First-principles data

Task: estimate the HSE06 ΔSCF result for a Zr atom (bonded to 6 O at 2.03 to 2.22 Å; 3.3 Å from the defect's centre; 3.7 Å into the amorphous ZrO2 from the interface) at an O vacancy (charge -2; 4.2 Å into the amorphous ZrO2 from the interface) in a stack of amorphous Al2O3 with an amorphous ZrO2 overlayer (remark: atoms' shifts narrowly missed their lab check; one small model of the interface).
Answer: ΔEB(Zr 3d) referenced to the average line position inside the a-ZrO2 layer without the defect -2.04 eV